DFT (r2SCAN) gives LaMoN3 [C2/c, monoclinic] a density of 5.63 g/cm³, an energy above competing phases of -9 meV/atom and a cohesive energy of 5.88 eV/atom.
DD-RSH-CAM with spin-orbit coupling gives Pb2CdTeO6 [C2/c, monoclinic] a calculated band gap of 3.98 eV.
r2SCAN+U predicts that LiV4O5F7 [P1, triclinic] has a density of 3.63 g/cm³ and an energy above competing phases of 33 meV/atom.
Boltzmann equation in r2SCAN predicts that Sr2ZnN2 [I4/mmm, tetragonal] has a share of the lattice thermal conductivity that is tunnelling between modes at 300 K by the Boltzmann equation in r2SCAN of 2.59 %, a ratio of the best direction's lattice thermal conductivity to the worst's at 300 K by the Boltzmann equation in r2SCAN of 1.22, a lattice thermal conductivity in r2SCAN at 300 K in the worst direction of 6.69 W/(m K), a mean width of the phonons, as a share of their frequency, at 300 K by the Boltzmann equation in r2SCAN of 2.15 % and a mean lattice thermal conductivity at 300 K by the Boltzmann equation in r2SCAN of 7.18 W/(m K).